crystal; system; functional; result
gas-phase complex formed between HfF4 and HN(CH3)2 before protolysis releases HF and leaves Hf(N(CH3)2)F3; S = 0; ωB97X-D3(BJ); "r_Hf–F (bond cleaved in the reaction) 1.93 Å; Hf–F Mayer BO (bond cleaved in the reaction) 0.92; r_H–N (bond cleaved in the reaction) 1.02 Å; H–N Mayer BO (bond cleaved in the reaction) 0.95; Hf-N bond distance (bond that forms during the reaction) 2.40 Å; Mayer bond order (MBO) of the Hf–N bond created during the reaction 0.36"
the reactant complex of the gas-phase ligand exchange HfF4 + SiCl(CH3)3 → HfClF3 + SiF(CH3)3; singlet; ωB97X-D3(BJ); "r_Hf–F (bond cleaved in the reaction) 1.93 Å; Hf–F Mayer BO (bond cleaved in the reaction) 0.89; r_Si–Cl (bond cleaved in the reaction) 2.14 Å; Si–Cl Mayer BO (bond cleaved in the reaction) 0.86; Hf-Cl bond distance (bond that forms during the reaction) 2.77 Å; Mayer bond order (MBO) of the Hf–Cl bond created during the reaction 0.30"